Computed values

* SiC (P63mc), cleavage on the (0001) plane, 4H polytype, cut between atomic planes 1.89 Å apart, with Si outermost on one side and C on the other: PBEsol on rescaled r²SCAN geometries (remark: not checked against measurements) critical stress σc for rigid cleavage, estimated at the r²SCAN peak-stress opening 55.6 GPa
* tetragonal P42/nmc HfO2 with In and Nb substituting 3.12% and 3.12% of the cations, respectively, fully relaxed Hf30InNbO64 supercell, one special quasi-random structure: r²SCAN+rVV10 effective coordination number of In 6.0, average length of bonds to In 2.175 Å, effective coordination number of Hf 6.6, average length of bonds to Hf 2.136 Å, effective coordination number of Nb 4.3, average length of bonds to Nb 1.923 Å
* polar orthorhombic (Pca21) Hf0.5Zr0.5O2 with Al on 6.25% of the cation sites, Y on 6.25% of the cation sites and compensating vacancies on 3.12% of the O sites, stress-free, one quasi-random Hf14Zr14Al2Y2O62 cell, uniform polarization reversal through the tetragonal structure: HSE06 on r²SCAN+rVV10 geometries (remark: not checked against measurements; the tetragonal structure is distorted; the reversed state isn't stable) kinetic barrier to reach the tetragonal polymorph 6.5 meV per formula unit
* the reaction 3 NiCp2(g) + 2 SiCl4(g) + 7 H2(g) → Ni3Si2(s) + 6 CpH(g) + 8 HCl(g): optB88-vdW//rev-vdW-DF2 (remark: this method missed its lab check, putting depositions too far uphill) reaction energy (electronic) 1.22 eV, reaction Gibbs energy at 200 °C with all gaseous species at partial pressures of 1 bar -0.36 eV, reaction Gibbs energy at 300 °C with all gaseous species at partial pressures of 1 bar -0.78 eV, reaction Gibbs energy at 400 °C with all gaseous species at partial pressures of 1 bar -1.16 eV
* a-InGaZnO (In:Ga:Zn = 5:1:6), O atom (bonded to 2 In and 1 Zn; 3.42 Å from the defect) at interstitial H (charge +1; as a hydroxyl; nearest metals Zn at 2.6 Å, Zn at 2.6 Å, In at 2.6 Å, Zn at 2.8 Å and Zn at 2.8 Å): r2SCAN meta-GGA (remark: not checked against measurements; a learned potential made the glass; includes a lasting rearrangement of the glass; without the cell's charged background, about 0.2 eV higher per unit of positive charge; with the core hole its sign may differ) O 1s BE shift (initial state only) vs. mean O BE of the defect-free film -0.49 eV, O 1s binding energy shift in the initial-state approximation, relative to the same atom without the defect -0.03 eV
* H/GaN(000-1), with the reaction site excluded from the H coverage, reaction CH3* → CH3(g) (desorption of a radical) at a surface N atom, H coverage of 3/4 monolayer, adjacent N-H group, surface supercell of 1.05 nm²: rev-vdW-DF2//r²SCAN+rVV10 (remark: not checked against measurements) energy of desorption 3.86 eV
* amorphous gallium zinc oxide with an atomic Ga:Zn ratio of 5:1, H atom (neighbours Ga at 1.64 Å (which has 3 O), Ga at 1.94 Å (4 O); nearest O at 2.60 and 2.78 Å) at an O vacancy holding one H (charge +1; as H on metal; the missing O was bonded to 2 Ga and 1 Zn; nearest metals Ga at 1.9 Å, Ga at 2.0 Å, Ga at 3.2 Å, Ga at 3.3 Å and Zn at 3.5 Å): LAK on r²SCAN geometries (remark: such values missed their lab check, which had only other elements; a learned potential made the glass) C_Q(²H) 0.073 MHz, EFG tensor asymmetry 0.14
* ABC-type thermal RhAl ALD on Al/Rh-terminated RhAl(110) (A = RhF6, B = Al(N(CH3)2)3, C = H2), doses: 10 Pa for 2 s then 100 Pa for 10 s then 100 Pa for 10 s, with 5 s purges: a mean-field microkinetic model on optB88-vdW//rev-vdW-DF2 (worse than guessing on published processes) (remark: this model missed its lab check; saturation is unsure, as dense layers rebuild the surface; self-limited growth, with solid C favoured; not yet steady; may be a numerical spike) net areal density of Al atoms added per cycle at 200 °C 1.7 atoms/nm², net areal density of Rh atoms added per cycle at 200 °C 1.7 atoms/nm²